N_O + F near the interface of amorphous Al2O3 on amorphous InGaZnO4, 2.5 angstroms inside the InGaZnO4 (amorphous) from interface 1 | r2SCAN (remark: one site in one model; a metastable level in HSE06; the glass itself may hold the carrier; includes a wider rearrangement of the stack; an unsure charge correction; the same calculation in HSE06 missed its lab check) | ε(0/-1) − E_VBM, a-InGaZnO4: 0.72 eV | ε(-1/-2) − E_VBM, a-InGaZnO4: 0.74 eV
interstitial H near the amorphous-SiO2-on-amorphous-InGaZnO4 interface (model 2), 0.4 Å deep in the amorphous SiO2 measured from interface #2, number of bonds: 1 to O for charge +1 e, 1 to Zn for charge -1 e | HISS (remark: one site in one model; a metastable level in HSE06; the H stays a proton, with its electrons on the stack's own atoms; its depth differs with its charge; the same calculation in HSE06 missed its lab check) | ε(0/-1) − E_VBM, a-InGaZnO4: 2.47 eV